Y3Zr2N4 (C2/m, No. 12) was studied in r²SCAN, where its MCIA on ZnO(0001) (mismatch ≤ 2%) equals 163 Å² and its epitaxial strain on ZnO(0001) (best simple match) equals 12.0 %. Within r²SCAN, Ti2NbB4 (Imm2) is found to have a MCIA on ZnO(0001) (mismatch ≤ 2%) of 27 Å² and an epitaxial strain on ZnO(0001) (best simple match) of 1.2 %.